First-principles data

| Compound | Symmetry | Case | Method | BEEF-vdW decomposition energy ΔEd (compound minus competing-phase mixture) [meV atom⁻¹] |
|---|---|---|---|---|
| cubic BaO3Ta | Pm-3m | compare: mixture | BEEF-vdW against the same mixture relaxed again | 60 |
| Ba3HfTa2S9 | P63/mmc | compare: mixture | BEEF-vdW against the same mixture relaxed again | 43 |
| L21 Cu2DyIn | - | compare: mixture | BEEF-vdW against the same mixture | 1 |